Simulation summary

Calculations on Hf2MnRh (110) in Fm-3m (11.2 Å thick film) with EV93 yield a DOS near EF (about ±0.2 eV) of 0.641 states/eV per atom, a spin polarization around the Fermi energy of -35.56 % and a largest atomic spin magnetic moment of 2.754 μ_B. With r2SCAN, we obtain for the (100) surface of Mg2Pd in I4/mcm (12.6 Å film) (remark: doubtful) a DOS near EF (about ±0.2 eV) of 0.444 states/eV per atom. Calculations on scandium nickel borocarbide (100) in I4/mmm (5.0 Å thick film) with vdW-DF3-opt2 yield a DOS near EF (about ±0.2 eV) of 0.648 states/eV per atom. With PBEsol, we obtain for Co4Pt2Cu in R-3m a DOS near EF (about ±0.2 eV) of 0.970 states/eV per atom, a spin polarization around the Fermi energy of -65.66 %, a VRH shear modulus G of 112.3 GPa, an E_VRH of 290.2 GPa, an elastic tensor component C11 of 432.6 GPa and an elastic tensor component C12 of 162.4 GPa. With optPBE-vdW, we obtain for V5Mo4 (110) in I4/mmm (12.9 Å thick film) a DOS near EF (about ±0.2 eV) of 0.963 states/eV per atom. Calculations on Pt5Sn in Cmmm with PBEsol yield a DOS near EF (about ±0.2 eV) of 0.873 states/eV per atom, a VRH shear modulus G of 58.45 GPa, an E_VRH of 162.6 GPa, a VRH Poisson's ratio of 0.391, a longitudinal acoustic velocity (polycrystalline average) of 4.109 km/s and a speed of sound (shear waves, polycrystal) of 1.741 km/s. With LDA, we obtain for a slab cut parallel to the (100) plane of BaRhPdSb2 (slab thickness of about 9 Å, indexed in the ordered cell, Rh atoms nearest the surface replaced with Ir) a DOS near EF (about ±0.2 eV) of 0.687 states/eV per atom. With r2SCAN, we obtain for Mg8Bi (001) in I4/mmm (8.9 Å thick film) (remark: doubtful) a DOS near EF (about ±0.2 eV) of 0.505 states/eV per atom. Calculations on a two-dimensional crystal of Zr3NbTe8 in R-3m (1L) with r2SCAN+D3(BJ) (remark: doubtful) yield a DOS near EF (about ±0.2 eV) of 0.237 states/eV per atom. With PBEsol, we obtain for the (001) surface of VMo11 in Immm (6.6 Å film) a DOS near EF (about ±0.2 eV) of 0.935 states/eV per atom. With PBEsol, we obtain for Sr2AuIn3 in Cm a DOS near EF (about ±0.2 eV) of 0.488 states/eV per atom, a VRH shear modulus G of 24.00 GPa, an E_VRH of 61.61 GPa, a VRH Poisson's ratio of 0.283, a longitudinal acoustic velocity (polycrystalline average) of 3.299 km/s and a speed of sound (shear waves, polycrystal) of 1.814 km/s. With PBEsol, we obtain for Mg2YAg (110) in F-43m (9.9 Å thick film) a DOS near EF (about ±0.2 eV) of 0.748 states/eV per atom. With PBEsol, we obtain for a slab cut parallel to the (110) plane of Au2Al (t ≈ 8 Å, outermost Al atoms replaced with Mg) (remark: doubtful) a DOS near EF (about ±0.2 eV) of 0.299 states/eV per atom. With LDA, we obtain for PdNi6 in R-3m a DOS near EF (about ±0.2 eV) of 1.724 states/eV per atom, a spin polarization around the Fermi energy of -78.10 % and a largest atomic spin magnetic moment of 0.681 μ_B. With PBEsol, we obtain for the (100) surface of HfNiGe2 in Pmn21 (5.8 Å film) a DOS near EF (about ±0.2 eV) of 0.621 states/eV per atom. Calculations on PtSeTe (010) in P21/m (7.8 Å thick film) with PBEsol yield a DOS near EF (about ±0.2 eV) of 0.613 states/eV per atom. Calculations on TaW2S6 in Cm with rVV10 yield a DOS near EF (about ±0.2 eV) of 0.321 states/eV per atom. With PBEsol, we obtain for orthorhombic YFO (001) in Pnma (7.7 Å thick film) a DOS near EF (about ±0.2 eV) of 0.376 states/eV per atom, a spin polarization around the Fermi energy of -97.62 % and a largest atomic spin magnetic moment of 3.528 μ_B. Calculations on CaPd4Sn2 (101) in I4/mcm (11.6 Å thick film) with optPBE-vdW yield a DOS near EF (about ±0.2 eV) of 0.454 states/eV per atom. With r2SCAN, we obtain for MnFe3 in P63/mmc a DOS near EF (about ±0.2 eV) of 0.677 states/eV per atom, a spin polarization around the Fermi energy of -58.22 % and a largest atomic spin magnetic moment of 3.808 μ_B. With r2SCAN+SOC, we obtain for Ag8Ga (100) in I4/mmm (8.5 Å thick film) a DOS near EF (about ±0.2 eV) of 0.335 states/eV per atom. Calculations on PdNi2P (001) in Cmcm (6.5 Å thick film) with r2SCAN yield a DOS near EF (about ±0.2 eV) of 0.516 states/eV per atom. With r2SCAN+SOC, we obtain for InAu2Sb (11-20) in R-3m (10.4 Å thick film) a DOS near EF (about ±0.2 eV) of 0.483 states/eV per atom. Calculations on Sr2Pt2InSn3 (010) in Cm (11.1 Å thick film) with r2SCAN yield a DOS near EF (about ±0.2 eV) of 0.414 states/eV per atom.